DFT results

LaPd5Al4 (P4/mmm)
functional: r²SCAN
bulk modulus: 139 GPa

ZnPt2Si2 (C2/m)
functional: vdW-DF2
bulk modulus: 100 GPa

Ca4SbSe2Cl (I4/mmm), on the lattice of Ca4AsSe2Cl
functional: HSE
bulk modulus: 53 GPa

Au4Zr (I4/m)
functional: GGA-PBEsol
bulk modulus: 171 GPa

In2CuAu2 (C2/m)
functional: PET-OMat-S (machine-learned potential)
remark: doubtful: it relaxed to a cell whose proportions differ from the given one's by over 8%
bulk modulus: 63 GPa

In5La4S13 (Pbam)
functional: r²SCAN
bulk modulus: 69 GPa

ZnRu2Mo (Fm-3m)
functional: AM05
bulk modulus: 275 GPa

PuMg2 (Fd-3m)
functional: GGA-PBEsol
bulk modulus: 38 GPa

niobium dioxide (Fm-3m)
functional: r²SCAN
bulk modulus: 286 GPa
observed: NbO2 (I41/a): bulk modulus = 235 GPa

NbW5Ta6 (Immm)
functional: r²SCAN
bulk modulus: 244 GPa

CuTiZr (Cmmm)
functional: r²SCAN
bulk modulus: 121 GPa

Pt6Mn5Fe (C2/m)
functional: MACE-MPA-0 (machine-learned potential)
bulk modulus: 160 GPa

FeCo2Ga (Fm-3m), at 6 GPa
functional: GGA-PBEsol
bulk modulus: 243 GPa

NiPd5In4 (C2/m), on the lattice of NiAu5In4
functional: r²SCAN
bulk modulus: 65 GPa

FeIrCaP2 (I-4m2)
functional: MACE-MPA-0 (machine-learned potential)
bulk modulus: 86 GPa

Hf3NbC2Si2 (P-6m2)
functional: PET-MAD-S 1.6 (machine-learned potential)
bulk modulus: 160 GPa

Y2Si2Se7 (C2/m)
functional: MACE-MPA-0 (machine-learned potential)
bulk modulus: 34 GPa

PtSnS4 (C2/m), using the SnPtSe4 cell parameters
functional: rev-vdW-DF2
bulk modulus: 18 GPa

RuFe7 (Fm-3m)
functional: SevenNet-l3i5 (machine-learned potential)
bulk modulus: 169 GPa

WNi3 (Pmmn)
functional: EAM (force field)
remark: doubtful: it relaxed to a cell whose proportions differ from the given one's by over 8%
bulk modulus: 188 GPa

CuNi2Rh4Co (P4mm), using the CoPt4Ni2Cu cell parameters
functional: GGA-PBEsol
bulk modulus: 171 GPa

Au5W (P-62m)
functional: PET-OMat-S (machine-learned potential)
bulk modulus: 166 GPa

Sn2Cu4LuLa3 (Amm2)
functional: PET-OMat-S (machine-learned potential)
bulk modulus: 61 GPa

CoIn3Ni4 (P4/mmm)
functional: PET-OMat-S (machine-learned potential)
bulk modulus: 126 GPa